r2SCAN+rVV10 run on TlAgPb2Cl6 (R3) finished: Bader partial charge averaged over Tl sites = 0.74 e, Bader partial charge averaged over Ag sites = 0.63 e, Bader partial charge averaged over Pb sites = 1.34 e, Bader partial charge averaged over Cl sites = -0.68 e